Formula; Case; Method; Remark; Result
polar orthorhombic (Pca21) ZrO2; stress-free, uniform polarization reversal with the polar and spacer layers swapping roles; r2SCAN meta-GGA; not checked against measurements; spontaneous polarization (half the charge switched along c) 51.7 μC/cm²
AlN (wurtzite), B content 4.17% of cation sites; (0001) epitaxial film, biaxial strain of -2%, alloy modelled by one Al46B2N48 SQS, spatially uniform P reversal passing through hexagonal BN-like layers; DFT-LDA; -; spontaneous polarization (half the charge switched along c) 148.4 μC/cm²
wurtzite Al0.67Sc0.33N with Mg on 6.25% of the cation sites and compensating vacancies on 2.08% of the N sites; stress-free, one quasi-random Al29Sc16Mg3N47 cell, uniform polarization reversal through the layered hexagonal structure; r2SCAN meta-GGA; -; spontaneous polarization (half the charge switched along c) 104.3 μC/cm²
Al0.83Sc0.17N (wurtzite), Y content 2.08% of cation sites; zero stress, single Al39Sc8YN48 SQS, homogeneous polarization switching via the nonpolar h-BN-like phase; r2SCAN meta-GGA; -; spontaneous polarization (half the charge switched along c) 122.7 μC/cm²
wurtzite Al0.67Sc0.33N with Y on 8.33% of the cation sites; (0001) film at -2% biaxial strain, one quasi-random Al28Sc16Y4N48 cell, uniform polarization reversal through the layered hexagonal structure; DFT-LDA; -; spontaneous polarization (half the charge switched along c) 113.8 μC/cm²
Al0.75Sc0.25N (wurtzite), Y content 12.5% of cation sites; zero stress, single Al30Sc12Y6N48 SQS, homogeneous polarization switching via the nonpolar h-BN-like phase; DFT (PBEsol); -; spontaneous polarization (half the charge switched along c) 101.1 μC/cm²
wurtzite GaN with Sc on 12.5% of the cation sites; stress-free, one quasi-random Ga42Sc6N48 cell, uniform polarization reversal through the layered hexagonal structure; r²SCAN+rVV10; -; "spontaneous polarization (half the charge switched along c) 128.5 μC/cm²; mean travel of the anions relative to the cations 1.255 Å; effective charge of an anion over its travel -2.98 e"
ZnO (wurtzite), Mg content 66.7% of cation sites; (0001) epitaxial film, biaxial strain of -2%, alloy modelled by one Mg32Zn16O48 SQS, spatially uniform P reversal passing through hexagonal BN-like layers; DFT-LDA; -; spontaneous polarization (half the charge switched along c) 89.6 μC/cm²
GaN (wurtzite), Y content 4.17% of cation sites; zero stress, single Ga46Y2N48 SQS, homogeneous polarization switching via the nonpolar h-BN-like phase; r2SCAN meta-GGA; -; spontaneous polarization (half the charge switched along c) 130.6 μC/cm²
Al0.67Sc0.33N (wurtzite), Ga content 16.7% of cation sites; zero stress, single Al24Sc16Ga8N48 SQS, homogeneous polarization switching via the nonpolar h-BN-like phase; r2SCAN meta-GGA; -; spontaneous polarization (half the charge switched along c) 113.4 μC/cm²
wurtzite GaN with Zn on 4.17% of the cation sites and O on 4.17% of the anion sites; stress-free, one quasi-random Ga46Zn2N46O2 cell, uniform polarization reversal through the layered hexagonal structure; r²SCAN+rVV10; -; "spontaneous polarization (half the charge switched along c) 131.9 μC/cm²; mean travel of the anions relative to the cations 1.278 Å; effective charge of an anion over its travel -2.92 e"
GaN (wurtzite), Gd content 8.33% of cation sites; (0001) epitaxial film, biaxial strain of +1%, alloy modelled by one Ga44Gd4N48 SQS, spatially uniform P reversal passing through hexagonal BN-like layers; r²SCAN+rVV10; -; "spontaneous polarization (half the charge switched along c) 123.1 μC/cm²; mean travel of the anions relative to the cations 1.222 Å; effective charge of an anion over its travel -3.01 e"